Formula	Space group	Theory	K_0 [GPa]
HfCoCu intermetallic	Cmcm	r²SCAN	176
La₂CuAg intermetallic	P4/mmm	r²SCAN	53
C₂H₃K₂O₅P	P2₁/c	r²SCAN+rVV10	27
BaTaV₂O₈ (barium tantalum vanadium oxide)	P1	r²SCAN+U	61
Sc₃HfZr₄N₈ (scandium hafnium zirconium nitride)	R3̄m	r²SCAN	246
Mg₂Pt₂Al₃ intermetallic	C2/m	r²SCAN	106
Ba₂Ag₃Al₅ intermetallic	Ibam	r²SCAN	56
Pt₂ZnAl₃ intermetallic	Pmc2₁	r²SCAN	142